Calculated properties

| crystal | system | method | remark | magnitude of the in-plane cation–anion polar displacement at the film center [angstrom] | size of the out-of-plane polar shift between the cation and anion sublattices in the middle of the film [angstrom] |
|---|---|---|---|---|---|
| a free-standing (110) film of 3 cation layers cut from non-polar orthorhombic (Pbcn) ZrO2 | indexed on a 5.0 × 5.6 × 5.2 Å cell, bare | r²SCAN+rVV10 | not checked against measurements; the Pbcn crystal isn't quite a minimum; it may have no barrier to the lower form; only metastable | 0.084 | 0.000 |
| unsupported 8-cation-layer HfO2 (-101) slab cleaved from the monoclinic P21/c phase | bare surfaces | r²SCAN+rVV10 | not checked against measurements | 0.022 | 0.000 |